Computed values

When the reaction O-SiH3* + AcOH → O-SiH2(OAc)* + H2 (co-reactant's ligand exchange; following O-H* + SiH3(NiPr2) → O-SiH3* + HNiPr2; the grafted Si is bonded to one O of the surface) on low-cristobalite SiO2(101) carrying 4.9 single (Q³) SiOH groups per 100 Å² (computational cell spanning 1.63 nm^2) is calculated with transition-state theory on HSE06-D3(BJ)//r2SCAN+rVV10 with a ωB97M-V cluster correction (remark: r2SCAN+rVV10 missed its lab check on barriers), the log10 of the reaction rate per free site (s⁻¹) from the gas phase at 1 Torr and 100 °C is -6.4, the log10 of the reaction rate per free site (s⁻¹) from the gas phase at 1 Torr and 200 °C is -5.2, the log10 of the reaction rate per free site (s⁻¹) from the gas phase at 1 Torr and 300 °C is -4.4, the log10 of the reaction rate per free site (s⁻¹) from the gas phase at 1 Torr and 400 °C is -3.8, the log_10 k(100 °C) for barrier crossing by the adsorbed reactant (k in s⁻¹) is -5.1 and the log_10 k(200 °C) for barrier crossing by the adsorbed reactant (k in s⁻¹) is -1.7.